| Crystal | Symmetry | System | Functional | Remark | Relaxed interlayer spacing (layers 1 and 2 from the top) [Å] | Relaxed interlayer spacing (layers 2 and 3 from the top) [Å] | Relaxed interlayer spacing (layers 3 and 4 from the top) [Å] |
|---|---|---|---|---|---|---|---|
| hexagonal tantalum nitride | P-6m2 | free-standing 2.94 nm thick (11-20) film, thickness of 20 atomic planes | DFT (r2SCAN) | magnetic here, unlike the bulk, perhaps spuriously | 1.339 | 1.495 | 1.466 |
| cubic cobalt monosilicide | P2₁3 | free-standing 1.86 nm thick (110) film, 36 atomic layers thick, Si termination on both surfaces, each cut 0.58 Å above the underlying Co/Si plane | DFT (r2SCAN) | magnetic here, unlike the bulk, perhaps spuriously | 0.588 | 0.637 | 0.185 |
| orthorhombic titanium disilicide | Fddd | free-standing 1.24 nm thick (111) film, cell setting a shortest and c longest, 20 layers thick, Si termination top and bottom with the cut 0.28 Å above the next Si layer, ordered adsorbed N at 4.4 nm⁻² on the top side only | DFT (r2SCAN) | - | 0.614 | 1.042 | 0.129 |
| cubic rhodium metal | Fm-3m | free-standing 1.21 nm thick (110) film, slab of 9 atomic layers, ordered H adlayer (9.8 atoms/nm²) on the top surface | DFT (r2SCAN) | magnetic here, unlike the bulk, perhaps spuriously | 1.314 | 1.353 | 1.343 |
| Pd2Al3 | P-3m1 | free-standing 0.84 nm thick (11-20) film, 4 atomic layers | DFT (r2SCAN) | - | 2.061 | 2.103 | 2.061 |
| Mo | Im-3m | free-standing 4.91 nm thick (110) film, 22 atomic layers | DFT (r2SCAN) | - | 2.123 | 2.242 | 2.230 |
| orthorhombic iridium monosilicide | Pnma | free-standing 1.26 nm thick (001) film, 16 atomic planes, both surfaces ending in Si 0.89 Å above the adjacent Ir plane as cut | DFT (r2SCAN) | - | 0.790 | 0.445 | 0.941 |
| hexagonal molybdenum phosphide | P-6m2 | free-standing 3.02 nm thick (0001) film, 19 atomic layers, Mo-terminated on both sides, ordered O adlayer of 5.5 atoms/nm² on the top surface | DFT (r2SCAN) | - | 1.481 | 1.651 | 1.580 |